Computed values

* Nd2Co3Ge5 (space group Ibam): DFT-r2SCAN volume 16.9 Å³/atom
* MgCu4In (space group F-43m, no. 216): DFT-r2SCAN absorption of a small sphere in water (400 to 700 nm) 14 μm²/μm³, absorption of a small sphere in water (700 to 1350 nm) 6.2 μm²/μm³
* C26H26Br2CuN6O2S2 (space group P-1, no. 2): r2SCAN+rVV10 site moments (Cu) 0.68 μB, site moments (O) 0.05 μB
* Ba5Ga2As (space group I4/mcm, no. 140): DFT-r2SCAN field gradient Vzz (As) 3.96 ×10²¹ V/m², field gradient's asymmetry (As) 0.00, quadrupole coupling size (As) 29.8 MHz, highest NQR line (As) 14.9 MHz
* Cu4HfSe4 (space group I-42m, no. 121): DFT-r2SCAN electron mass (in the ab plane) 0.27 m_e, electron mass (along c) 0.69 m_e
* MgCu2-type BaRh2: DFT-r2SCAN nearest neighbours (Rh–Rh) 2.78 Å, nearest neighbours (Ba–Rh) 3.26 Å
* RbAgAl2Br8 (space group P-3, no. 147): DFT-HSE06 theoretical least direct gap 4.55 eV, theoretical band gap with spin-orbit coupling 4.43 eV
* C24H32Cl4N8O2Pt (space group P-1): r2SCAN+rVV10 hole mass (at 8° from c) 34 m_e
* In3BiSe (space group P21/m): r2SCAN+rVV10 mean Bader charge (In) 0.43 e, mean Bader charge (Bi) -0.37 e, mean Bader charge (Se) -0.92 e
* MgTaSn (space group P4/nmm, no. 129): DFT-r2SCAN mean Bader basin volume (Mg) 6.5 Å³, mean Bader basin volume (Ta) 20.9 Å³, mean Bader basin volume (Sn) 35.6 Å³
* Ba3Ag11 (space group Immm, no. 71): DFT-r2SCAN plasma frequency 4.01 eV, rms Fermi velocity 6.96 ×10⁵ m/s, resistivity times mean free path 22.2 ×10⁻¹⁶ Ω m², lowest plasma frequency 3.51 eV, highest plasma frequency 4.67 eV, resistivity times mean free path along best axis 17.1 ×10⁻¹⁶ Ω m²
* TiIrPdZn (space group I-4m2, no. 119): DFT-r2SCAN unscreened plasma energy of free electrons 4.63 eV, least unscreened plasma energy over polarisations 2.16 eV, lowest plasmon 13.32 eV, sunlight absorbed by an opaque piece 42 %, daylight through a 10 nm film 17 %, width of hyperbolic range 0.00 eV
* TiNb7 (space group I4/mmm, no. 139): DFT-r2SCAN bulk modulus 165 GPa
* Gd2Cu2Tl (space group Cmmm, no. 65): DFT-r2SCAN sizes of spin moments (with spin-orbit coupling, Gd) 7.15 μB, net spin moment (with spin-orbit coupling) 15.15 μB per formula unit
* Ni7AlP2 (space group I4/mmm, no. 139): DFT-r2SCAN interband ε2 (3 eV) 9.4, interband ε2 (5 eV) 5.8
* Y8CoGa2 (space group C2/m, no. 12): DFT-r2SCAN elastic constant (C11) 73.9 GPa, elastic constant (C12) 34.4 GPa, elastic constant (C13) 38.4 GPa, elastic constant (C22) 83.9 GPa, elastic constant (C23) 39.0 GPa, elastic constant (C33) 78.0 GPa